Compound & Space group & Case & Method & Result & experimental value \\
\hline
MoCoGe & P6$_{3}$mc & at 6 GPa & r²SCAN & volumetric mass density 9.615 g/cm^3; mean nearest-neighbour distance 2.418 Å; min. NN distance for Mo 2.524 Å & - \\
Co$_{4}$CdIn$_{3}$ & P4/mmm & - & r²SCAN & volumetric mass density 9.827 g/cm^3; mean nearest-neighbour distance 2.650 Å; unit-cell parameter a 3.083 Å; c-axis lattice parameter 12.32 Å; ⟨d$_{NN}$⟩ (Cd site, 8-fold coordination) 2.700 Å & - \\
Y5Ga3N8 & C222 & - & r²SCAN & volumetric mass density 6.129 g/cm^3; mean nearest-neighbour distance 2.187 Å; unit-cell parameter a 6.782 Å; lattice constant b 9.006 Å; c-axis lattice parameter 6.793 Å; ⟨d$_{NN}$⟩ (Y site, 6-fold coordination) 2.388 Å & - \\
Tl$_{3}$MnCl$_{5}$ & I4/mcm & - & r²SCAN & volumetric mass density 5.413 g/cm^3; mean nearest-neighbour distance 2.732 Å; unit-cell parameter a 8.331 Å; c-axis lattice parameter 14.94 Å; average first-shell bond length around the Tl site 3.394 Å & - \\
MnFe$_{3}$P$_{4}$ & Pmm2 & - & PBEsol & volumetric mass density 6.562 g/cm^3; mean nearest-neighbour distance 2.291 Å; unit-cell parameter a 2.738 Å; lattice constant b 3.840 Å; c-axis lattice parameter 8.338 Å; ⟨d$_{NN}$⟩ (P site, 2-fold coordination) 2.294 Å & - \\
Hf$_{3}$NbCN$_{3}$ & Amm2 & - & r²SCAN & volumetric mass density 12.20 g/cm^3; mean nearest-neighbour distance 2.232 Å; unit-cell parameter a 3.199 Å; lattice constant b 6.410 Å; c-axis lattice parameter 9.060 Å; ⟨d$_{NN}$⟩ (Hf site, 6-fold coordination) 2.258 Å & - \\
PdHgIn$_{4}$ & R-3m & - & r²SCAN & volumetric mass density 8.714 g/cm^3; mean nearest-neighbour distance 2.781 Å & - \\
BaScGa$_{2}$O$_{6}$ & R-3 & - & r²SCAN & volumetric mass density 4.615 g/cm^3; mean nearest-neighbour distance 2.041 Å; unit-cell parameter a 5.260 Å; c-axis lattice parameter 18.82 Å; ⟨d$_{NN}$⟩ (Ga site, 3-fold coordination) 1.952 Å & - \\
Mn$_{7}$Si & Fm-3m & - & r²SCAN & volumetric mass density 6.036 g/cm^3; mean nearest-neighbour distance 2.717 Å; unit-cell parameter a 7.686 Å; ⟨d$_{NN}$⟩ (Si site, 12-fold coordination) 2.717 Å & - \\
MoS3 & Imma & - & r²SCAN & volumetric mass density 4.140 g/cm^3; mean nearest-neighbour distance 2.231 Å; unit-cell parameter a 6.839 Å; lattice constant b 8.046 Å; average first-shell bond length around the S site 2.200 Å & - \\
UCuAs2 & P4/nmm & - & PBEsol & volumetric mass density 10.54 g/cm^3; mean nearest-neighbour distance 2.667 Å; unit-cell parameter a 3.905 Å; c-axis lattice parameter 9.324 Å; ⟨d$_{NN}$⟩ (Cu site, 8-fold coordination) 2.631 Å & density 10.04 g/cm³ (tetragonal) \\
Pt3PdSe8 & R-3m & - & r2SCAN+D3(BJ) & volumetric mass density 8.196 g/cm^3; mean nearest-neighbour distance 2.506 Å; unit-cell parameter a 7.378 Å; c-axis lattice parameter 17.06 Å; ⟨d$_{NN}$⟩ (Se site, 3-fold coordination) 2.508 Å & - \\